Simulation summary

We ran PET-MAD, anharmonic (SCPH), on a structure that the potential relaxed and DFT didn't on tetragonal Ag$_{4}$AsSe$_{4}$Cl (I-4) (temperature: 600) and found that its minimum static SCPH frequency in the supercell at 600 K with a machine-learning interatomic potential is 17 cm^-1, its static frequency of the softest cell-doubling mode at 600 K (SCPH, machine-learned potential) is 17 cm^-1, its static SCPH frequency of the lowest zone-center optical mode at 600 K using an MLIP is 25 cm^-1, its anharmonicity measure σ including zero-point motion at 600 K from SCPH with a machine-learned potential is 0.50, its mean atomic volume at 600 K by SCPH with a machine-learned force field (MLFF) is 25.60 Å^3/atom and its vibrational contribution to the free energy at 600 K by SCPH with a machine-learned force field (MLFF) is -226.4 meV atom⁻¹.